Simulation summary

| Crystal | System | Theory | Remark | Result |
|---|---|---|---|---|
| indium gallium oxide (amorphous, 1 In per 2 Ga) | O atom (neighbours In at 1.99 Å (which has 4 O), In at 2.02 Å (5 O), Ga at 2.05 Å (5 O); 2.85 Å from the defect) at an O vacancy (charge +2; the missing O was bonded to 1 In and 2 Ga; nearest metals Ga at 2.4 Å, In at 2.5 Å, Ga at 2.5 Å, In at 3.1 Å and Ga at 3.6 Å) | r2SCAN with half a core hole | such values missed their lab check; a learned potential made the glass; includes a lasting rearrangement of the glass | O K-edge onset energy relative to that of the same atom in the defect-free cell -1.46 eV; O K-edge absorption centroid shift relative to the same atom without the defect 0.60 eV |
| amorphous InGaZnO4 of low density (5.53 g/cm³) | O atom (neighbours Ga at 1.81 Å (which has 5 O), Zn at 1.92 Å (4 O), Zn at 1.93 Å (4 O); 3.36 Å from the defect) at an O vacancy (charge 0; the missing O was bonded to 2 In and 1 Ga; nearest metals Ga at 1.2 Å, In at 1.8 Å, In at 2.6 Å, Ga at 3.3 Å and Zn at 3.6 Å) | r2SCAN with a full core hole | such values missed their lab check; a learned potential made the glass | O K-edge onset energy relative to that of the same atom in the defect-free cell 0.25 eV; O K-edge absorption centroid shift relative to the same atom without the defect 0.15 eV |
| gallium zinc oxide (amorphous, 1 Ga per 5 Zn) | O atom (neighbours Ga at 1.84 Å (which has 4 O), Zn at 1.90 Å (3 O), Zn at 1.95 Å (4 O); 2.86 Å from the defect) at an O vacancy (charge 0; the missing O was bonded to 4 Zn; nearest metals Zn at 1.6 Å, Zn at 1.7 Å, Zn at 1.7 Å, Zn at 2.0 Å and Zn at 3.1 Å) | LAK with a full core hole on r2SCAN geometries | such values missed their lab check; a learned potential made the glass | O K-edge onset energy relative to that of the same atom in the defect-free cell -0.20 eV; O K-edge absorption centroid shift relative to the same atom without the defect -0.01 eV |
| a-Ga2O3 | O atom (neighbours Ga at 1.75 Å (which has 3 O), Ga at 1.81 Å (4 O); 2.66 Å from the defect) at an O vacancy (charge +2; the missing O was bonded to 3 Ga; nearest metals Ga at 2.4 Å, Ga at 2.5 Å, Ga at 2.7 Å, Ga at 3.1 Å and Ga at 3.7 Å) | r2SCAN with a full core hole | such values missed their lab check; a learned potential made the glass; includes a lasting rearrangement of the glass | O K-edge onset energy relative to that of the same atom in the defect-free cell -2.52 eV; O K-edge absorption centroid shift relative to the same atom without the defect -0.42 eV |
| indium gallium oxide (amorphous, 1 In per 5 Ga) | O atom (of those within 4 Å) whose 1s level changes most at an O vacancy (charge 0) | r2SCAN with half a core hole | such values missed their lab check; a learned potential made the glass; some sites include a lasting rearrangement of the glass | site-matched ΔE_0 of the O K edge onset relative to the pristine host, averaged over 4 sites bonded to 2 Ga -0.97 eV; site-matched ΔE_0 of the O K edge onset relative to the pristine host, averaged over 15 sites bonded to 3 Ga -0.42 eV; O K-edge onset shift relative to the same atom without the defect, averaged over the 11 sites bonded to 1 In and 2 Ga -0.37 eV; 32-site average of the O K-edge NEXAFS centroid shift with respect to the same atom in the defect-free cell -0.10 eV; O K-edge XANES centroid shift vs. the same atom without the defect (min of 32 sites) -0.70 eV; shift in the centre of gravity of the O K-edge absorption with respect to the same atom in the absence of the defect, maximum across 32 sites 0.50 eV |
| gallium zinc oxide (amorphous, 1 Ga per 2 Zn) | O atom (neighbours Zn at 1.86 Å (which has 2 O), Zn at 1.90 Å (4 O), Zn at 2.05 Å (4 O), Zn at 2.10 Å (4 O); 2.67 Å from the defect) at an O vacancy (charge 0; the missing O was bonded to 1 Ga and 3 Zn; nearest metals Zn at 1.4 Å, Ga at 1.7 Å, Zn at 2.5 Å, Zn at 2.7 Å and Zn at 2.8 Å) | r2SCAN with half a core hole | such values missed their lab check; a learned potential made the glass | O K-edge onset energy relative to that of the same atom in the defect-free cell -0.27 eV; O K-edge absorption centroid shift relative to the same atom without the defect -0.24 eV |
| amorphous InGaZnO_x (In/Ga/Zn molar ratio 1/2/1) | O atom (neighbours Ga at 1.85 Å (which has 4 O), Ga at 1.86 Å (4 O), Zn at 2.03 Å (4 O); 3.43 Å from the defect) at an O vacancy (charge 0; the missing O was bonded to 1 In, 1 Ga and 1 Zn; nearest metals In at 1.3 Å, Ga at 1.7 Å, Zn at 3.2 Å, In at 3.4 Å and Zn at 3.5 Å) | r2SCAN with a full core hole | such values missed their lab check; a learned potential made the glass; includes a lasting rearrangement of the glass | O K-edge onset energy relative to that of the same atom in the defect-free cell -0.06 eV; O K-edge absorption centroid shift relative to the same atom without the defect 0.11 eV |
| indium zinc oxide (amorphous, 5 In per 1 Zn) | O atom (of a hydroxyl; neighbours Zn at 2.04 Å (which has 5 O), In at 2.23 Å (5 O), In at 2.36 Å (6 O); H at 0.992 Å; 0.99 Å from the defect) at interstitial H (charge +1; as a hydroxyl; nearest metals Zn at 2.4 Å, In at 2.6 Å, Zn at 2.7 Å, In at 2.7 Å and In at 2.8 Å) | r2SCAN with half a core hole | such values missed their lab check; a learned potential made the glass | O K-edge onset energy relative to that of the same atom in the defect-free cell 2.29 eV; O K-edge absorption centroid shift relative to the same atom without the defect 1.27 eV |
| amorphous InGaZnO_x (In/Ga/Zn molar ratio 1/4/1) | O atom (of a hydroxyl; neighbours Zn at 1.90 Å (which has 4 O), Zn at 1.95 Å (4 O), Ga at 2.26 Å (5 O); H at 1.005 Å; 1.01 Å from the defect) at interstitial H (charge +1; as a hydroxyl; nearest metals Ga at 2.3 Å, Zn at 2.4 Å, Zn at 2.4 Å, Ga at 2.7 Å and Ga at 3.0 Å) | r2SCAN with half a core hole | such values missed their lab check; a learned potential made the glass | O K-edge onset energy relative to that of the same atom in the defect-free cell 1.46 eV; O K-edge absorption centroid shift relative to the same atom without the defect 1.04 eV |
| amorphous InGaZnO_x (In/Ga/Zn molar ratio 1/1/4) | O atom (neighbours Ga at 1.90 Å (which has 4 O), Ga at 1.93 Å (4 O), Zn at 2.04 Å (4 O), In at 2.33 Å (5 O); 3.16 Å from the defect) at an O vacancy (charge 0; the missing O was bonded to 2 In and 2 Zn; nearest metals In at 1.5 Å, Zn at 1.8 Å, Zn at 2.2 Å, Ga at 3.0 Å and In at 3.1 Å) | r2SCAN with half a core hole | such values missed their lab check; a learned potential made the glass | O K-edge onset energy relative to that of the same atom in the defect-free cell 0.82 eV; O K-edge absorption centroid shift relative to the same atom without the defect 0.45 eV |
| indium gallium oxide (amorphous, 1 In per 1 Ga) | O atom (neighbours In at 2.04 Å (which has 5 O), In at 2.07 Å (5 O), In at 2.10 Å (5 O); 2.58 Å from the defect) at an O vacancy (charge +2; the missing O was bonded to 3 In and 1 Ga; nearest metals In at 2.4 Å, In at 2.5 Å, Ga at 2.7 Å, In at 2.7 Å and Ga at 3.2 Å) | r2SCAN with a full core hole | such values missed their lab check; a learned potential made the glass; the structure isn't a minimum in HSE06 | O K-edge onset energy relative to that of the same atom in the defect-free cell -0.41 eV; O K-edge absorption centroid shift relative to the same atom without the defect -0.15 eV |
| amorphous Ga-Zn oxide (Ga:Zn = 2:1) | O atom (neighbours Ga at 1.91 Å (which has 3 O), Zn at 1.94 Å (4 O), Zn at 2.11 Å (4 O), Zn at 2.13 Å (4 O); 2.37 Å from the defect) at an O vacancy (charge 0; the missing O was bonded to 2 Ga and 1 Zn; nearest metals Ga at 1.4 Å, Ga at 1.5 Å, Zn at 2.1 Å, Zn at 3.1 Å and Ga at 3.1 Å) | r2SCAN with a full core hole | such values missed their lab check; a learned potential made the glass | O K-edge onset energy relative to that of the same atom in the defect-free cell -0.39 eV; O K-edge absorption centroid shift relative to the same atom without the defect 0.00 eV |
| amorphous InGaZnO_x (In/Ga/Zn molar ratio 2/3/1) | O atom (of a hydroxyl; neighbours Ga at 1.96 Å (which has 5 O), Ga at 2.09 Å (5 O), In at 2.19 Å (6 O); H at 0.989 Å; 0.99 Å from the defect) at interstitial H (charge +1; as a hydroxyl; nearest metals Ga at 2.6 Å, Ga at 2.6 Å, In at 2.7 Å, Zn at 2.8 Å and Ga at 2.8 Å) | r2SCAN with a full core hole | such values missed their lab check; a learned potential made the glass; includes a lasting rearrangement of the glass | O K-edge onset energy relative to that of the same atom in the defect-free cell 2.11 eV; O K-edge absorption centroid shift relative to the same atom without the defect 1.34 eV |
| amorphous InGaZnO_x (In/Ga/Zn molar ratio 2/1/1) | O atom (of those within 4 Å) whose 1s level changes most at an O vacancy (charge +2) | r2SCAN with a full core hole | such values missed their lab check; a learned potential made the glass; some sites aren't minima in HSE06; some sites include a lasting rearrangement of the glass | O K-edge onset shift relative to the same atom without the defect, averaged over the 3 sites bonded to 2 In and 2 Zn -0.27 eV; O K-edge onset shift relative to the same atom without the defect, averaged over the 3 sites bonded to 3 In and 1 Ga -0.13 eV; mean O K-edge threshold shift with respect to the defect-free structure at the same site, 6 sites bonded to 1 In, 1 Ga and 1 Zn -0.06 eV; 34-site average of the O K-edge NEXAFS centroid shift with respect to the same atom in the defect-free cell -0.08 eV; O K-edge XANES centroid shift vs. the same atom without the defect (min of 34 sites) -0.51 eV; shift in the centre of gravity of the O K-edge absorption with respect to the same atom in the absence of the defect, maximum across 34 sites 0.57 eV |
| indium zinc oxide (amorphous, 1 In per 3 Zn) | O atom (of a hydroxyl; neighbours Zn at 1.97 Å (which has 4 O), Zn at 2.07 Å (4 O), In at 2.27 Å (5 O); H at 0.969 Å; 0.97 Å from the defect) at interstitial H (charge +1; as a hydroxyl; nearest metals Zn at 2.4 Å, Zn at 2.5 Å, Zn at 2.7 Å, In at 2.8 Å and Zn at 3.0 Å) | LAK with a full core hole on r2SCAN geometries | such values missed their lab check; a learned potential made the glass | O K-edge onset energy relative to that of the same atom in the defect-free cell 1.48 eV; O K-edge absorption centroid shift relative to the same atom without the defect 0.95 eV |
| amorphous In-Zn oxide (In:Zn = 1:5) | O atom (neighbours Zn at 1.96 Å (which has 4 O), Zn at 1.97 Å (4 O), Zn at 2.08 Å (4 O), Zn at 2.18 Å (3 O); 2.72 Å from the defect) at an O vacancy (charge 0; the missing O was bonded to 4 Zn; nearest metals Zn at 1.4 Å, Zn at 1.7 Å, Zn at 2.1 Å, Zn at 2.5 Å and Zn at 3.6 Å) | LAK with a full core hole on r2SCAN geometries | such values missed their lab check; a learned potential made the glass | O K-edge onset energy relative to that of the same atom in the defect-free cell 0.04 eV; O K-edge absorption centroid shift relative to the same atom without the defect -0.24 eV |
| amorphous InGaZnO_x (In/Ga/Zn molar ratio 3/2/1) | O atom (neighbours Zn at 1.95 Å (which has 5 O), In at 2.02 Å (5 O), In at 2.34 Å (6 O); 1.89 Å from the defect) at an O vacancy (charge +2; the missing O was bonded to 3 In and 1 Ga; nearest metals In at 2.1 Å, In at 2.5 Å, In at 2.5 Å, Ga at 2.8 Å and Ga at 3.7 Å) | r2SCAN with a full core hole | such values missed their lab check; a learned potential made the glass | O K-edge onset energy relative to that of the same atom in the defect-free cell -1.77 eV; O K-edge absorption centroid shift relative to the same atom without the defect -0.53 eV |
| indium zinc oxide (amorphous, 2 In per 1 Zn) | O atom (neighbours In at 2.09 Å (which has 4 O), In at 2.15 Å (6 O), In at 2.16 Å (3 O); 2.3 Å from the defect) at an O vacancy (charge 0; the missing O was bonded to 2 In and 2 Zn; nearest metals In at 1.7 Å, Zn at 2.2 Å, In at 2.4 Å, Zn at 2.6 Å and Zn at 3.3 Å) | LAK with a full core hole on r2SCAN geometries | such values missed their lab check; a learned potential made the glass | O K-edge onset energy relative to that of the same atom in the defect-free cell -0.59 eV; O K-edge absorption centroid shift relative to the same atom without the defect -0.12 eV |
| amorphous InGaZnO_x (In/Ga/Zn molar ratio 1/3/6) | O atom (neighbours Ga at 1.93 Å (which has 4 O), Zn at 1.97 Å (4 O), Zn at 1.99 Å (3 O), In at 2.16 Å (5 O); 2.54 Å from the defect) at an O vacancy (charge +2; the missing O was bonded to 1 Ga and 3 Zn; nearest metals Zn at 2.0 Å, Zn at 2.5 Å, Zn at 2.8 Å, Zn at 2.8 Å and Ga at 3.0 Å) | r2SCAN with half a core hole | such values missed their lab check; a learned potential made the glass; includes a lasting rearrangement of the glass | O K-edge onset energy relative to that of the same atom in the defect-free cell 0.00 eV; O K-edge absorption centroid shift relative to the same atom without the defect -0.19 eV |
| amorphous InGaZnO_x (In/Ga/Zn molar ratio 3/1/1) | O atom (neighbours In at 2.12 Å (which has 4 O), In at 2.13 Å (4 O), In at 2.28 Å (6 O), In at 2.40 Å (6 O); 2.31 Å from the defect) at an O vacancy (charge +2; the missing O was bonded to 2 In and 2 Zn; nearest metals Zn at 2.1 Å, In at 2.2 Å, In at 2.4 Å, Zn at 3.1 Å and In at 3.8 Å) | r2SCAN with half a core hole | such values missed their lab check; a learned potential made the glass | O K-edge onset energy relative to that of the same atom in the defect-free cell -0.71 eV; O K-edge absorption centroid shift relative to the same atom without the defect -0.48 eV |
| amorphous In-Ga-Zn oxide (In:Ga:Zn = 2:1:2) | O atom (of a hydroxyl; neighbours Zn at 2.03 Å (which has 4 O), In at 2.15 Å (6 O), In at 2.29 Å (6 O); H at 1.011 Å; 1.01 Å from the defect) at interstitial H (charge +1; as a hydroxyl; nearest metals In at 2.6 Å, Zn at 2.7 Å, In at 2.7 Å, Ga at 2.7 Å and In at 3.0 Å) | r2SCAN with half a core hole | such values missed their lab check; a learned potential made the glass | O K-edge onset energy relative to that of the same atom in the defect-free cell 2.16 eV; O K-edge absorption centroid shift relative to the same atom without the defect 1.50 eV |
| amorphous InGaZnO_x (In/Ga/Zn molar ratio 3/1/2) | O atom (of a hydroxyl; neighbours In at 2.14 Å (which has 6 O), In at 2.31 Å (6 O), In at 2.46 Å (6 O); H at 0.977 Å; 0.98 Å from the defect) at interstitial H (charge +1; as a hydroxyl; nearest metals In at 2.6 Å, In at 2.7 Å, In at 2.8 Å, Ga at 2.8 Å and In at 2.9 Å) | r2SCAN with half a core hole | such values missed their lab check; a learned potential made the glass | O K-edge onset energy relative to that of the same atom in the defect-free cell 2.19 eV; O K-edge absorption centroid shift relative to the same atom without the defect 1.55 eV |